DFT results

ωB97X-D3(BJ) predicts that gaseous MoCl2(PMe3)2 (name: dichlorobis(trimethylphosphine)molybdenum) (remark: a ground state's spin is unsure) has a ZPE correction of 6.343 eV.

r2SCAN-D4//ωB97X-D3(BJ) predicts that gaseous SbH2F (name: fluorodihydridoantimony) (remark: not checked against measurements) has a VIE of 10.19 eV, an adiabatic ionisation potential (AIP) for forming the rearranged cation of 9.36 eV, an adiabatic EA of 0.49 eV and an anion vertical electron detachment energy (VEDE) of 1.93 eV.

ωB97M-V/SMD//B3LYP-D4 predicts that the attack of H₃PO₄(aq) that breaks the Si–N bond of Si(OH)F₂-NHSiH₃ (a cluster representing silicon nitride) (3 additional explicit H₂O, etchant at 1 mol L⁻¹, associative reaction path) (remark: this method missed its lab check; the change with temperature is unreliable; ωB97M-V's Si-N barriers are far below those from measured etch rates) has a free energy of activation ΔG_act (80 °C, max. rise from reactants or any prior minimum) of 45.7 kJ/mol, a log10 of the per-bond transition state theory rate in s⁻¹ at 80 °C in 1 M etchant of 6.1, a free energy of activation ΔG_act (160 °C, max. rise from reactants or any prior minimum) of 64.7 kJ/mol and a log10 of the per-bond transition state theory rate in s⁻¹ at 160 °C in 1 M etchant of 5.2.

HSE06 gives an unsaturated bond on a Si atom bonded to three C atoms, close to the interface of Al₂O₃ on 4H-SiC(0001) (0.8 Å into the 4H-SiC from interface 1, the Si face, (0001), of 4H-SiC against Al2O3, total charge 0, reaction: Si• + H2 → Si-H + H) (remark: one path at one site in one model; this method missed its lab check) a forward barrier height of 0.56 eV, a backward barrier of 0.08 eV and a reaction energy of 0.47 eV.